{"compound": "Br-modified Al(111) (3.6 Br nm⁻² added to the bare surface)", "system": "recoil ejection of AlBr from the surface, individual trajectory after a 2.862 eV surface-normal kick toward the vacuum on AlBr as a whole, linked to the slab by 6 Al–Al bonds, its Al located 2.35 Å below the uppermost atom, 0.83 nm² cell at 0 K", "method": "r²SCAN molecular dynamics", "force pulling the AlBr fragment back toward the surface at 23.44 fs [eV/Å]": 0.49, "force pulling the AlBr fragment back toward the surface at 46.82 fs [eV/Å]": 1.14, "force pulling the AlBr fragment back toward the surface at 74.09 fs [eV/Å]": 1.50, "force pulling the AlBr fragment back toward the surface at 105.25 fs [eV/Å]": 1.33, "force pulling the AlBr fragment back toward the surface at 152 fs [eV/Å]": 0.64, "force pulling the AlBr fragment back toward the surface at 222.13 fs [eV/Å]": 0.21}